| compound | symmetry | case | method | remark | result |
|---|---|---|---|---|---|
| Cu2Co2Hf3Sb4 | No. 115 | - | r2SCAN meta-GGA | - | formation energy -0.5 eV per atom |
| K2Na5F | P-3m1 | - | phonons alone in r²SCAN, at 300 K | - | electron λ_mfp (300 K, r2SCAN) 27.4 nm |
| SiAs3 | No. 166 | wavelength: 850, thickness: 600, diameter: 5, bias: 1.2, gap: HSE06, bands: hse06 | HSE06, with r²SCAN's spin-orbit correction | - | calculated photodiode E_g 0.92 eV |
| VS3 | No. 58 | (100) surface | r2SCAN meta-GGA | - | E_surf 0.5 J m-2 |
| TiTaVO6 | P42nm | - | r2SCAN meta-GGA | - | cell volume per atom 11 A^3/atom |
| ZrTiInC | P63mc | (10-10) surface | DFT (PBEsol) | - | E_surf 1.9 J m-2 |
| MoZnN2 | No. 186 | temperature: 300 | Boltzmann equation in PET-MAD, on a structure that the potential relaxed and DFT didn't | - | average κ_L at 300 K (MLIP, BTE) 23.80 W m⁻¹ K⁻¹; highest principal lattice thermal conductivity at 300 K from the Peierls–Boltzmann equation with a machine-learned force field 29.37 W m⁻¹ K⁻¹; MLIP-BTE phonon thermal conductivity at 300 K, minimised over all directions 12.65 W m⁻¹ K⁻¹; ratio of κ_L along the most conductive direction to that along the least conductive at 300 K (Boltzmann transport, ML interatomic potential) 2.32; average isotopically pure lattice thermal conductivity at 300 K (BTE, machine-learning potential) 26.31 W m⁻¹ K⁻¹; mean ratio of phonon linewidth to phonon frequency at 300 K from the Boltzmann equation with MLIP force constants 0.88 % |
| Nb2Hf2Ba3KO12 | No. 166 | - | r²SCAN+rVV10 | the magnetic order is undecided | maximum atomic magnetic moment μ_max 0.22 μ_B; net magnetization 0.00 T; absolute spin polarisation at the Fermi level 0.00 %; energy gain of the FM state over the most stable alternative spin configuration -4 meV per magnetic atom |